| Formula | Space group | System | expt. | Method | Remark | Result |
|---|---|---|---|---|---|---|
| ordered Cd0.5Zn0.5Se | No. 160 | (11-20) surface, film 6.2 angstroms in thickness | - | r²SCAN | - | ionization potential 5.9 eV |
| ordered Al0.5Ga0.5N | No. 115 | (100) surface, film 7.9 angstroms in thickness | - | PBE+D3(BJ) | - | theoretical band gap 1.8 eV |
| ordered ZnS0.5Se0.5 | No. 115 | neutral S antisite on the Se site, pure-element reservoirs, 32-atom supercell | - | MACE-MPA-0 (machine-learned potential) | - | defect formation energy -0.2 eV |
| hexagonal close-packed zirconium | - | (11-20) surface, film 4.8 angstroms in thickness | Zr (α (hcp), P63/mmc): mean surface energy = 1.9 J/m² | r²SCAN+rVV10 | doubtful: it includes the strain energy of another functional's geometry | surface energy 1.9 J/m² |
| alpha-cristobalite germanium(IV) oxide | No. 92 | (001) surface, film 5.4 angstroms in thickness | - | GGA-PBEsol | - | ionization potential 8.1 eV |
| BaAl2P2 | No. 194 | As incorporated on the P sublattice, substituted fraction x = 1/12 | - | GGA-PBE | - | lattice constant a 3.985 Å; lattice constant c 17.92 Å; mean distance from the doped site to its 3 nearest neighbours 2.561 Å; change in volume per atom 0.775 % |
| MgZnSn4O10 | Amm2 | N substituting for O (next to 3 Sn and 1 Zn), 5% N | - | r²SCAN | - | lattice constant a 10.28 Å; lattice constant b 3.962 Å; lattice constant c 10.34 Å; mean distance from the doped site to its 4 nearest neighbours 2.224 Å; change in volume per atom 0.649 % |
| Mg5ZnGaAl3O12 | Cm | - | - | GGA-PBE | doubtful | hole mass (harmonic mean over directions) 3.545 m_e |
| HfSiO4 | Cmmm | (010) surface, 9.8 Å film | - | GGA-PBE | - | ionization potential 6.8 eV |
| rhombohedral elemental antimony | - | (0001) surface, film 7.4 angstroms in thickness | - | GGA-PBE | doubtful | density of states within about 0.2 eV of the Fermi level 0.087 states/eV per atom |
| ordered Mg0.5Zn0.5O | No. 123 | Cu incorporated on the Mg sublattice, substituted fraction x = 1/8 | - | GGA-PBEsol | - | net spin moment of the cell 1 μB; largest spin moment on one atom 0.602 μB |
| SnPtS2Se2 | No. 10 | sheet, 2L | - | rev-vdW-DF2 | - | electron affinity 5.0 eV |
| rhodium ditelluride | No. 58 | (100) surface, film 5.4 angstroms in thickness | - | GGA-PBEsol | - | work function 4.7 eV |
| Ba3HfPb2O9 | No. 123 | neutral vacancy on the O sublattice (site 4 of 4), pure-element reservoirs, 30-atom supercell | - | SevenNet-0 (machine-learned potential) | - | defect formation energy 2.8 eV |
| sphalerite zinc monoselenide | - | neutral vacancy on the Zn sublattice, selenium-rich, 32 atoms/cell | - | PET-OMat-S (machine-learned potential) | - | defect formation energy 1.8 eV |
| alpha-CsCl | Pm-3m | (110) surface, 8.6 Å film | bulk CsCl (Pm-3m): band gap = 8.3 eV | HSE06@PBE | - | theoretical smallest direct gap 5.562 eV |